Computed values

Ge on N's site in wurtzite GaN in P63mc (net spin 2 μB at charge +3 and 3 μB at charge +2) was studied in DD-r2SCAN (remark: one charge is never the lowest (negative U); the same atoms are lower as another defect; the spin is unsure; such values missed their lab check), where its vertical photoluminescence energy for electron capture at charge +3 equals 0.82 eV and its vertical valence-band-to-defect transition energy, initial charge +3 equals 2.87 eV. Within r2SCAN+rVV10, initially bare Si0.5Ge0.5(100), with buckled dimers (p(2×2)), after adsorbing 4.9 HCl per nm² (1.23 nm² supercell) (remark: a rebuilt layer, which a real surface needn't reach; one random arrangement of the alloy; this method missed its lab check on level shifts) is found to have a vacuum potential energy step change from the unmodified surface, relative to the deep-slab potential of 0.29 eV. Within DFT-r2SCAN, the Co-doped (10-12)[1-210] symmetric tilt grain boundary in hcp Ru (Ru-site substitution, solute areal density 2.92 nm⁻²) is found to have a d_min(Co-Ru) of 2.48 Å, a QTAIM (Bader) atomic charge of the Co solute of 0.16 e and a normal expansion relative to the clean grain boundary of -0.10 Å. Within LAK on r2SCAN geometries, an O atom (bonded to 1 Ga and 2 Zn; 3.14 Å from the defect) at an O vacancy (charge +2; the missing O was bonded to 2 Ga and 2 Zn; nearest metals Ga at 2.5 Å, Zn at 2.6 Å, Zn at 3.0 Å, Ga at 3.1 Å and Zn at 3.1 Å) in amorphous Ga-Zn oxide (Ga:Zn = 1:1) (remark: such values missed their lab check; a learned potential made the glass) is found to have a ¹⁷O C_Q of 3.72 MHz. Within PBEsol ΔSCF on r2SCAN+rVV10 geometries, a surface Si atom (bonded to Si and 4 Ti, and to Hf of the adsorbate; 0.2 Å below the adsorbate-free surface's top heavy atom; one of 2 alike) beside intact adsorbed HfCl4 on bare C54-TiSi2(001) (coverage 0.64 per nm²) (remark: its lab check passed, but had no case like this; the thin slab distorts; the surface is metastable, as it has a lower form; partly dissociated, with a bond stretched by over 18%) is found to have a BE(Si 2p3/2) relative to the Fermi edge with single-line experimental calibration of 99.02 eV and a Si 2p3/2 relative binding energy (substrate line set to zero) of -0.14 eV. Be hopping between interstitial positions in CuAu-I ordered In0.5Ga0.5As (an ordered alloy, path: the lowest for long-range travel within one plane, charge +2) was studied in DFT-r2SCAN (remark: a rival form or path lies close; not checked against measurements), where its activation energy for migration under hydrostatic strain, volume change -1.5% equals 0.969 eV, its activation energy for migration under hydrostatic strain, volume change +1.5% equals 0.952 eV, its migration energy at -2% biaxial strain in the (001) plane equals 0.964 eV, its E_m under uniaxial stress along [100] (tetragonal axes) at -1% strain, most favourable orientation equals 0.953 eV and its E_m under uniaxial stress along [100] (tetragonal axes) at +1% strain, most favourable orientation equals 0.939 eV. Within ωB97M-V with measured sublimation enthalpies, the reaction Mo(N(CH3)2)4(g) + 4 H2O2(g) → Mo(s) + 8 CO(g) + 16 H2(g) + 2 N2(g) (remark: this method missed its lab check) is found to have a change in enthalpy on reaction, ΔH, at 298 K of -4.13 eV. Within LAK on r2SCAN geometries, an O atom (bonded to 2 Ga and 1 Zn at 1.85 to 1.96 Å) in amorphous In-Ga-Zn oxide (In:Ga:Zn = 1:3:2) (defect-free, quenched sample 3) (remark: such values missed their lab check; a learned potential made the glass) is found to have a ¹⁷O C_Q of 3.55 MHz.